Compound & Symmetry & System & Theory & Remark & Result & lab value \\
\hline
Y$_2$NBi & P4/nmm & +1% biaxial strain in the (110) plane & AM05 & - & density of states within about 0.2 eV of the Fermi level 0.111 states/eV per atom; energy relative to the unstrained cell 2.526 meV/atom; mean in-plane stress, positive in tension 1.749 GPa & - \\
Ba2La4SO7 & R3m & - & r2SCAN+SOC & - & volume 21.6 Å³ per atom & - \\
MgTiO$_3$ & C2/m & - & PBEsol & - & hole mass (harmonic mean over directions) 2.522 m_e; shear modulus (Hill average) 56.47 GPa; Young's modulus (Hill average) 146.2 GPa; Poisson's ratio (Hill average) 0.295; longitudinal speed of sound in a polycrystal 7.467 km/s & MgTiO3 (ilmenite structure, R-3): longitudinal speed of sound 8.38 km/s (polycrystal) \\
PdNiGe & P4/nmm & +1% uniaxial strain along [110] & PET-OMat-S (machine-learned potential) & - & lowest optical phonon at the zone centre (negative if imaginary) 90.79 cm⁻¹ & - \\
BaScCu$_2$Si$_2$ & P$\bar{3}$m1 & - & MACE-MPA-0 (machine-learned potential) & without LO-TO splitting & highest zone-center phonon frequency 260 cm⁻¹ & - \\
SnSiO$_4$ & I4$_1$/a & - & HSE06 & - & theoretical band gap 3.95 eV & - \\
Ta$_4$Ti$_3$ & P6/mmm & on the lattice of Ta4V3 & r2SCAN+SOC & - & density of states within about 0.2 eV of the Fermi level 1.285 states/eV per atom & - \\
Sb$_2$OSe$_2$ & C2/m & - & r2SCAN+D4 & doubtful: it includes the strain energy of another functional's geometry & formation energy -0.69 eV per atom & - \\
Ta$_8$AlGaGe$_2$ & P422 & - & optB88-vdW & doubtful: it includes the strain energy of another functional's geometry & formation energy -0.18 eV per atom & - \\
K$_2$TiTeO$_6$ & Fm$\bar{3}$m & on the lattice of K2HfTeO6 & PBEsol & doubtful & mean electronic relative permittivity 5.907; long-wavelength refractive index (mean over directions) 2.430 & - \\
MgZnSn$_2$O$_6$ & R3 & - & r2SCAN & - & lowest optical phonon at the zone centre (negative if imaginary) 129.1 cm⁻¹ & - \\
Sr$_2$Au$_2$MgO$_2$Se$_2$ & I4/mmm & - & r2SCAN+D3(BJ)-ATM & - & hole mass (harmonic mean over directions) 0.365 m_e & - \\
Gd$_3$ZrO & P$\bar{4}$m2 & - & r2SCAN & - & elastic constant C44 52.62 GPa; Poisson's ratio (Hill average) 0.250; longitudinal speed of sound in a polycrystal 3.726 km/s; transverse speed of sound in a polycrystal 2.150 km/s; elastic Debye temperature 247.6 K & - \\
ZnGa$_4$P$_4$S & R3m & - & PET-MAD-S 1.6 (machine-learned potential) & - & formation energy -0.61 eV per atom & - \\
PbO$_2$ & I4/m & -4.5% uniaxial strain along [110], other dimensions held & HSE06 & - & theoretical band gap 1.64 eV & unstrained PbO2 (β, P42/mnm): optical gap 1.7 eV \\
NiAuBi$_2$ & P$\bar{3}$m1 & on the lattice of NiAuSn2 & PBEsol & - & density of states within about 0.2 eV of the Fermi level 0.413 states/eV per atom & - \\
K2Cu2SSe & Amm2 & - & LDA+U & - & theoretical smallest direct gap 1.962 eV & - \\
Mo2Pt3Ni & P-6m2 & - & PET-OMat-S (machine-learned potential) & - & volume 14.8 Å³ per atom & - \\
Rb4OBrI & I4mm, tetragonal & - & r2SCAN & - & formation energy -1.60 eV per atom & - \\
MgCd$_3$S$_2$Se$_2$ & Pm & - & r2SCAN+rVV10 & - & volume 26.0 Å³ per atom & - \\
Sc$_4$Al$_3$N$_7$ & R3m & - & r2SCAN+rVV10 & - & theoretical smallest direct gap 1.776 eV & - \\
ScYO$_4$ & Cm & - & OFR2 & - & volume 11.6 Å³ per atom & - \\
Ba$_4$Tl$_3$InAs$_4$ & Cm & - & r2SCAN & - & hole mass (harmonic mean over directions) 0.521 m_e & - \\
GaAl$_2$N$_3$ & I4/mmm & at 10 GPa & r2SCAN & - & change in volume -3.423 % & - \\